Simulation summary

[DFT (PBEsol)] Ge2BiSbS5 (Cm, No. 8): formation enthalpy = -0.27 eV atom⁻¹